{"compound": "TiMoC2", "space_group": "R-3m", "system": "neutral C vacancy, 28-atom cell", "method": "r²SCAN", "mean outward shift of the defect site's first shell of neighbours [Å]": 0.122, "largest shift of a host atom [Å]": 0.133}
{"compound": "CoFe2Ni", "space_group": "P4/mmm", "system": "(1 1 0) facet, thickness t = 4.1 Å", "method": "PBEsol", "surface energy [J/m²]": 2.2}
{"compound": "CoPd", "space_group": "Pmmm", "system": "(1 1 0) facet, thickness t = 6.4 Å", "method": "r²SCAN", "density of states within about 0.2 eV of the Fermi level [states/eV per atom]": 0.783, "spin polarisation near the Fermi level [%]": -60.31, "largest spin moment on one atom [μB]": 2.156}
{"compound": "rutile tin dioxide", "space_group": "P4_2/mnm", "system": "indium-for-tin substitution, +3% biaxial strain in the (001) plane, 1/8 doping", "method": "LDA", "calculated gap between filled and empty levels [eV]": 0.000}
{"compound": "Pb5S4Se3Sn2", "space_group": "C2", "system": "phosphorus-for-sulfur substitution (site 1 of 4), 1 out of 8", "method": "PBE", "remark": "doubtful: it includes the strain energy of another functional's geometry", "substitution energy [eV]": 1.3}
{"compound": "MoW3Te8", "space_group": "Pm", "system": "Br substituting for Te (site 7 of 8), 12.5% Br", "method": "r2SCAN+rVV10", "density of states within about 0.4 eV of the Fermi level [states/eV per atom]": 0.247}
{"compound": "Mo3S5Se", "space_group": "Cm", "method": "HSE06@PBE", "calculated smallest direct gap [eV]": 1.962}
{"compound": "Al2NbRu3", "space_group": "Cmmm", "method": "PET-OMat-S (machine-learned potential)", "bulk modulus [GPa]": 212}
{"compound": "AgCu2Sn", "space_group": "Pmn2_1", "system": "germanium-for-tin substitution, 1 out of 8", "method": "PBEsol", "density of states within about 0.4 eV of the Fermi level [states/eV per atom]": 0.266}
{"compound": "rutile germanium dioxide", "system": "(1 0 0) facet, thickness t = 11.1 Å", "method": "rigid-ion Morse (force field)", "surface energy [J/m²]": 2.1}
{"compound": "Na2TaNbO6", "space_group": "R3", "method": "SevenNet-0 (machine-learned potential)", "formation energy [eV per atom]": -2.6}
{"compound": "AlN8Sc6Y", "space_group": "C2/m", "system": "neutral nitrogen-site vacancy (next to 1 Al, 4 Sc and 1 Y), 32-atom supercell, elemental reference states", "method": "SevenNet-l3i5 (machine-learned potential)", "formation energy [eV]": 3.3}
{"compound": "CN2Nb2Ti", "space_group": "Imm2", "method": "TPSS", "density of states within about 0.4 eV of the Fermi level [states/eV per atom]": 0.362}
{"compound": "gallium oxide (Ga2O3)", "system": "(0001) thin film, t ≈ 9 Å, outermost Ga atoms replaced with Y", "method": "PBEsol", "mean distance to the nearest neighbour [Å]": 1.925, "height between the outermost atoms [Å]": 8.155, "distance from a replaced site to the nearest atom of the rest of the film [Å]": 2.034}
{"compound": "S7SeTaW2Zr", "space_group": "Pm", "method": "r2SCAN+D3(BJ)", "formation energy [eV per atom]": -1.1}
{"compound": "ordered In0.25Ga0.25Al0.5N", "space_group": "Pm", "system": "silicon-for-gallium substitution, 1 out of 4", "method": "PBE", "remark": "doubtful: it includes the strain energy of another functional's geometry", "substitution energy [eV]": -0.5}
{"compound": "Cr3SeTe2", "space_group": "P-6m2", "method": "PBEsol", "density of states within about 0.2 eV of the Fermi level [states/eV per atom]": 0.460, "spin polarisation near the Fermi level [%]": 60.11, "largest spin moment on one atom [μB]": 3.804}
{"compound": "CsCl-type AlIr", "system": "gallium-for-aluminum substitution, 1 out of 16", "method": "LAK", "remark": "doubtful: it includes the strain energy of another functional's geometry", "substitution energy [eV]": 1.3}
{"compound": "Mo2Ta2W", "space_group": "Fmmm", "system": "(0 1 0) facet, thickness t = 4.6 Å", "method": "PBEsol", "surface energy [J/m²]": 3.0}
{"compound": "ordered PtSeTe0.5S0.5", "space_group": "Pm", "method": "r²SCAN", "calculated band gap [eV]": 0.0}
{"compound": "HfS4Sn", "space_group": "C2/m", "system": "2D form, 1 layer thick", "method": "PET-MAD-S 1.6 (machine-learned potential)", "remark": "doubtful: it includes the strain energy of another functional's geometry", "formation energy [eV per atom]": -1.1}
{"compound": "Hf3ZrO8", "space_group": "Amm2", "system": "neutral O vacancy (site 1 of 6), 24-atom cell, from the pure elements", "method": "PBE", "formation energy [eV]": 5.8}
{"compound": "BaGa2H2", "space_group": "P-3m1", "system": "silicon-for-gallium substitution, 1 out of 12", "method": "r²SCAN", "density of states within about 0.4 eV of the Fermi level [states/eV per atom]": 0.116}
{"compound": "Bi3Pd6SbSe4", "space_group": "Cm", "method": "PBE", "mean distance from Bi to its 6 nearest neighbours [Å]": 2.972, "mean distance from Sb to its 6 nearest neighbours [Å]": 2.785}